Calculated properties

hexagonal AuCN [#183] by rev-vdW-DF2 → formation energy 0.38 eV/atom
tetragonal Cu2GeTe4Zn [#82] by r²SCAN+rVV10 → formation energy -0.21 eV/atom
LuHfS2 [P63/mmc] by DFT (PBE) → magnetic moment 0.00 μB/atom
Y5Ga3 [P63/mcm] by DFT (PBE) → density 5.13 g/cm³, energy above competing phases 31 meV/atom, cohesive energy 4.11 eV/atom, states at Fermi level 1.46 per eV per atom
W5Si2B [I4/mcm] by r2SCAN meta-GGA → magnetic moment 0.00 μB/atom
monoclinic LiMgO2Rb [#12] by evGW0 → theoretical band gap 6.54 eV
tetragonal ClCrO4S [#129] by r2SCAN meta-GGA → largest atomic moment 2.41 μB, magnetisation 0.00 T, lead of parallel spins over the best other order -26 meV per magnetic atom
tetragonal Bi4Pb5Pd [#87] by DFT (PBE) → volume 31.6 Å³/atom
BaPbMgF6 [I4mm] by HSE06 hybrid DFT → theoretical band gap 6.13 eV
CsNpF6 [R-3] by r2SCAN meta-GGA (remark: the magnetic order is undecided) → largest atomic moment 1.77 μB, magnetisation 0.15 T, lead of parallel spins over the best other order 0.0 meV per magnetic atom
Ag3Ti2F14 [C2/m] by r²SCAN+U → volume 18.5 Å³/atom
tetragonal H10K4Li2Y3 [#107] by DFT (PBE) → volume 18.7 Å³/atom
Li2BaCaN2 [P-4m2] by r2SCAN meta-GGA → volume 17.7 Å³/atom
BeMn3O4 [P-43m] by r2SCAN meta-GGA → volume 10.9 Å³/atom
Li2MgSi [F-43m] by HSE06 hybrid DFT → volume 15.9 Å³/atom
rhombohedral BaF6Ti [#166] by HSE06 hybrid DFT → magnetic moment 0.00 μB/atom